r²SCAN run on Sr6PdPt [R-3] finished: nearest neighbours (Sr–Pt) = 3.01 Å, nearest neighbours (Sr–Pd) = 3.05 Å
r²SCAN run on Mn2Fe [C2/c] finished: nearest neighbours (Mn–Mn) = 2.58 Å, nearest neighbours (Mn–Fe) = 2.59 Å
r2SCAN+rVV10 run on Sb2SeBr [R-3m] finished: nearest neighbours (Sb–Se) = 2.79 Å, nearest neighbours (Sb–Sb) = 2.85 Å, nearest neighbours (Sb–Br) = 3.01 Å
r²SCAN run on La8Ir4Pd [C2/m] finished: nearest neighbours (La–Ir) = 2.83 Å, nearest neighbours (La–Pd) = 2.97 Å
r²SCAN run on Mg5CuIn4 [P4/mmm] finished: nearest neighbours (Mg–Cu) = 2.72 Å, nearest neighbours (Mg–In) = 3.13 Å
r²SCAN run on Pt2RhIn [I-4m2] finished: nearest neighbours (Pt–In) = 2.80 Å, nearest neighbours (Pt–Pt) = 2.80 Å, nearest neighbours (Pt–Rh) = 2.80 Å
r²SCAN run on K2LiCdF6 [Fm-3m] finished: nearest neighbours (Li–F) = 2.00 Å, nearest neighbours (Cd–F) = 2.12 Å, nearest neighbours (K–F) = 2.91 Å
r2SCAN+rVV10 run on Cs4Sm3TmSe8 [R-3m] finished: nearest neighbours (Tm–Se) = 2.87 Å, nearest neighbours (Sm–Se) = 2.93 Å, nearest neighbours (Cs–Se) = 3.56 Å
r²SCAN run on Ba4Ca3 [I4/mmm] finished: nearest neighbours (Ba–Ca) = 4.14 Å
r²SCAN run on KRu2P2 [I4/mmm] finished: nearest neighbours (Ru–P) = 2.30 Å, nearest neighbours (K–P) = 3.49 Å
r2SCAN+rVV10 run on Cs2IrO2Cl4 [I4/mmm] finished: nearest neighbours (Ir–O) = 1.79 Å, nearest neighbours (Ir–Cl) = 2.37 Å, nearest neighbours (Cs–Cl) = 3.53 Å
r²SCAN run on YP5O14 [Pnma] finished: nearest neighbours (P–O) = 1.46 Å, nearest neighbours (Y–O) = 2.27 Å
r²SCAN run on Sc4PNS2 [P2/m] finished: nearest neighbours (Sc–N) = 2.31 Å, nearest neighbours (Sc–P) = 2.52 Å, nearest neighbours (Sc–S) = 2.58 Å
r²SCAN run on Rb2AuF5 [P4/mmm] finished: nearest neighbours (Au–F) = 1.96 Å, nearest neighbours (Rb–F) = 2.89 Å
r²SCAN run on LaZnSi [Pmmm] finished: nearest neighbours (Si–Si) = 2.38 Å, nearest neighbours (Zn–Si) = 2.42 Å, nearest neighbours (La–Zn) = 3.26 Å
r2SCAN+U run on CuFeCr2O7 [P1] finished: nearest neighbours (Cr–O) = 1.65 Å, nearest neighbours (Fe–O) = 1.92 Å, nearest neighbours (Cu–O) = 1.93 Å
r²SCAN run on Ti3MoPd [Cmcm] finished: nearest neighbours (Ti–Mo) = 2.68 Å, nearest neighbours (Ti–Pd) = 2.68 Å
r2SCAN+rVV10 run on CsZnScTe2Se [Cmcm] finished: nearest neighbours (Zn–Se) = 2.51 Å, nearest neighbours (Zn–Te) = 2.60 Å, nearest neighbours (Sc–Se) = 2.83 Å, nearest neighbours (Cs–Se) = 3.72 Å
r2SCAN+U run on BaLa4Co5O15 [P-1] finished: nearest neighbours (Co–O) = 1.84 Å, nearest neighbours (La–O) = 2.43 Å, nearest neighbours (Ba–O) = 2.64 Å
r²SCAN run on Th9PaO20 [P-1] finished: nearest neighbours (Pa–O) = 2.38 Å, nearest neighbours (Th–O) = 2.41 Å
r²SCAN run on Mg2CrGa3 [Cmcm] finished: nearest neighbours (Cr–Ga) = 2.56 Å, nearest neighbours (Mg–Ga) = 2.91 Å
r2SCAN+rVV10 run on ZnTe [P63mc] finished: nearest neighbours (Zn–Te) = 2.63 Å
r²SCAN run on CuInTeO6 [P42nm] finished: nearest neighbours (Te–O) = 1.93 Å, nearest neighbours (Cu–O) = 2.00 Å, nearest neighbours (In–O) = 2.11 Å
r²SCAN run on LaRh2GaP [P4/nmm] finished: nearest neighbours (Rh–P) = 2.33 Å, nearest neighbours (Rh–Ga) = 2.57 Å, nearest neighbours (La–Rh) = 3.10 Å